According to MACE-MPA-0+D3(BJ) (machine-learned potential), a neutral Cu interstitial in Cs2AgIrCl6 (Fm-3m) (30-atom cell, from the pure elements) has a defect formation enthalpy ΔH_f of 1.21 eV.
According to DFT-PBEsol, neutral Oᵢ in Ba₂CuN₂ (I4/mmm) (25-atom cell, from the pure elements) has a defect formation enthalpy ΔH_f of -1.79 eV.
According to DFT-PBEsol, neutral V_Si (site 1 of 3) in NbTi₅Si₆ (Immm) (24-atom cell, from the pure elements) has a defect formation enthalpy ΔH_f of 2.14 eV.
At the rev-vdW-DF2 level, neutral Znᵢ in Hf₃Pt₂PdZnIn₂ (Cm) (27-atom cell, from the pure elements) (remark: doubtful: it includes the strain energy of another functional's geometry) shows a defect formation enthalpy ΔH_f of 2.48 eV.
According to DFT-r2SCAN, neutral Se_Te (next to 3 Cd and 1 Pb) in PbCd₃SeTe₃ (Pmm2) (32-atom cell, from the pure elements) has a defect formation enthalpy ΔH_f of -0.37 eV.
According to DFT-r2SCAN, neutral V_Ge (5-fold site) in La₂AgCu₄Ge₃ (P-4m2) (30-atom cell, from the pure elements) has a defect formation enthalpy ΔH_f of 1.70 eV.
According to DFT (LDA), a neutral vanadium-on-Ge antisite defect in V₆Ge₂P (P31m) (27-atom cell, from the pure elements) (remark: doubtful: it includes the strain energy of another functional's geometry) has a defect formation enthalpy ΔH_f of 1.45 eV.
At the PET-OMat-S (machine-learned potential) level, neutral V_Sr in SrZnBi₂ (I4/mmm) (32-atom cell, from the pure elements) (remark: doubtful: it relaxed to a cell whose proportions differ from the given one's by over 8%) shows a defect formation enthalpy ΔH_f of 2.44 eV.
At the r2SCAN+SOC level, neutral Hf_Zr in ordered YHf₀.₅Zr₀.₅N₂ (P2/m) (64-atom cell, from the pure elements) (remark: doubtful: it includes the strain energy of another functional's geometry) shows a defect formation enthalpy ΔH_f of -0.01 eV.
According to DFT-r2SCAN, a neutral vanadium-on-Cr antisite defect in V₆CrGe (Pm-3) (32-atom cell, from the pure elements) has a defect formation enthalpy ΔH_f of -0.22 eV.
At the DFT (LDA) level, a neutral Hg vacancy in Hg2NbF6 (P-31m) (27-atom cell, from the pure elements) (remark: doubtful: it includes the strain energy of another functional's geometry) shows a defect formation enthalpy ΔH_f of 0.36 eV.
At the DFT-r2SCAN level, neutral V_Cu in ordered TiPtCuIn₀.₅Al₀.₅ (P-4m2) (32-atom cell, from the pure elements) shows a defect formation enthalpy ΔH_f of 0.03 eV.
At the rev-vdW-DF2 level, neutral Oᵢ in SrLaPt₂P₂ (P6₃/mmc) (36-atom cell, from the pure elements) (remark: doubtful: it includes the strain energy of another functional's geometry) shows a defect formation enthalpy ΔH_f of -3.12 eV.
At the DFT-HSE06 level, neutral V_Ti in TiHf₂C₂N (P3m1) (24-atom cell, from the pure elements) (remark: doubtful: it includes the strain energy of another functional's geometry) shows a defect formation enthalpy ΔH_f of 7.12 eV.
According to DFT-PBEsol, neutral V_Al in Ca₂LaAlN (P4/mmm) (30-atom cell, from the pure elements) has a defect formation enthalpy ΔH_f of 0.80 eV.
According to DFT-HSE06, neutral V_Mg (next to 10 Mg and 2 Y) in Mg₁₄YSn (P-6m2) (32-atom cell, from the pure elements) (remark: doubtful: it includes the strain energy of another functional's geometry) has a defect formation enthalpy ΔH_f of 1.22 eV.
At the DFT-HSE06 level, neutral V_As (site 3 of 3) in In₆PAs₅ (R3) (48-atom cell, from the pure elements) (remark: doubtful: it includes the strain energy of another functional's geometry) shows a defect formation enthalpy ΔH_f of 3.21 eV.
According to DFT (LDA), neutral V_Si (site 2 of 4) in Ge₅Si₂ (Cm) (42-atom cell, Ge-rich) (remark: doubtful: it includes the strain energy of another functional's geometry) has a defect formation enthalpy ΔH_f of 2.69 eV.
At the r2SCAN+SOC level, neutral V_W (6-fold site) in W₃B₂ (P4/mbm) (30-atom cell, W-rich) shows a defect formation enthalpy ΔH_f of 1.68 eV.
According to SevenNet-0 (machine-learned potential), neutral Al_In (site 1 of 3) in In₃GaAl₂As₆ (Cm) (36-atom cell, from the pure elements) has a defect formation enthalpy ΔH_f of -0.61 eV.
According to r2SCAN+rVV10, neutral V_Nb in NbIrCo₄ (F-43m) (24-atom cell, from the pure elements) (remark: doubtful: it includes the strain energy of another functional's geometry) has a defect formation enthalpy ΔH_f of 4.12 eV.
At the DFT-HSE06 level, neutral Seᵢ in K₂Y₄Cu₄Se₉ (C2/m) (38-atom cell, from the pure elements) (remark: doubtful: it includes the strain energy of another functional's geometry) shows a defect formation enthalpy ΔH_f of 0.73 eV.
According to DFT-HSE06, neutral In_As (next to 4 Ga) in In₄Ga₂P₃As₃ (P-4m2) (24-atom cell, from the pure elements) (remark: doubtful: it includes the strain energy of another functional's geometry) has a defect formation enthalpy ΔH_f of 2.90 eV.
At the DFT-r2SCAN level, neutral V_Ca in antiperovskite Ca₃TlN (40-atom cell, from the pure elements) shows a defect formation enthalpy ΔH_f of 2.90 eV.